Calculated properties

| formula | system | theory | remark | result |
|---|---|---|---|---|
| F diffusion along the coincidence interface between Rh (111) and the N-terminated (0001) face of WC-type TaN | surface cell ratio 16:13, misorientation 13.9°, ε1 = 1.5% and ε2 = 1.5% in TaN | DFT (PBEsol) | the same calculation in r2SCAN missed its lab check; an idealized interface | excess energy of F on a substitutional site over the most favorable F configuration there 0.00 eV; substitutional fluorine–rhodium vacancy pair energy relative to the most stable fluorine state there 0.13 eV |
| F diffusion in bulk fcc Ir | - | DFT (PBEsol) | the same calculation in r2SCAN missed its lab check | excess energy of F on a substitutional site over the most favorable F configuration there 0.00 eV; substitutional fluorine–iridium vacancy pair energy relative to the most stable fluorine state there 0.64 eV; energy of F in the interstitial position above its ground-state configuration there 2.54 eV |
| F diffusion along the coincidence interface between Cu (111) and the N-terminated (0001) face of WC-type TaN | surface cell ratio 4:3, misorientation 30°, ε1 = -0.6% and ε2 = -0.6% in TaN | DFT (r2SCAN) | this method missed its lab check; an idealized interface | excess energy of F on a substitutional site over the most favorable F configuration there 0.00 eV; substitutional fluorine–copper vacancy pair energy relative to the most stable fluorine state there 0.31 eV |